{"formula": "tetragonal Hf2O8TiZr", "sg": "P-4m2", "case": "N-for-O substitution (next to 2 Hf and 1 Ti), substitution level 1/16", "xc": "LDA", "cell parameter a [angstrom]": 3.927, "lattice parameter c [angstrom]": 10.21, "average distance from the dopant site to its 3 nearest neighbors [angstrom]": 2.028, "volume change per atom [%]": 0.611}
{"formula": "monoclinic ordered Sn0.5Ge0.3Si0.2", "sg": "Cm", "case": "Al-for-Ge substitution (next to 2 Si and 2 Sn), doped with 11.1% aluminum", "xc": "PW91", "N(E) within ~0.4 eV of E_F [states/eV per atom]": 0.133}
{"formula": "trigonal C2SiTa", "sg": "P3m1", "xc": "PBEsol", "atomic volume [Å^3/atom]": 12.1}
{"formula": "hexagonal Ba3BiNa3P2", "sg": "P-6", "xc": "SevenNet-l3i5 (machine-learned potential)", "formation enthalpy [eV/atom]": -0.78}
{"formula": "GeBi2Te4", "case": "Ti substituting for Bi (site 2 of 2) in a sheet, 1 in 8", "xc": "PBEsol", "cell parameter a [angstrom]": 4.232, "vertical height h between the lowest and highest atoms [angstrom]": 11.14, "average distance from the dopant site to its 6 nearest neighbors [angstrom]": 2.821, "areal strain based on area per atom [%]": -1.130}
{"formula": "hexagonal C2SiW", "sg": "P63mc", "case": "neutral C vacancy (next to 3 Si and 1 W), vs. pure elements, 32 atoms/cell", "xc": "PET-OMat-S (machine-learned potential)", "E_f [eV]": 1.55}
{"formula": "trigonal N2SiZn(11-20) surface", "sg": "P3m1", "case": "7.6 Å thick", "xc": "PBE", "ionization potential (IP) [eV]": 5.16}
{"formula": "wurtzite BN(10-10) surface", "case": "6.6 Å thick", "xc": "WC", "remark": "doubtful: it includes the strain energy of another functional's geometry", "γ_surf [J/m^2]": 0.20}